Computed values

the gas-phase dissociative ionization e⁻ + SnMe3(NSi2H6) → SnMe3⁺ + NSi2H6 + 2 e⁻ was studied in r2SCAN-D4//ωB97X-D3(BJ) (remark: not checked against measurements), where its reaction threshold energy from thermochemistry at 0 K equals 9.88 eV. Within r2SCAN-D4//ωB97X-D3(BJ), the ionizing electron–La(SH)$_2$ collision producing La(SH) + SH⁺ + 2e in the gas phase (remark: not checked against measurements) is found to have a reaction threshold energy from thermochemistry at 0 K of 14.13 eV.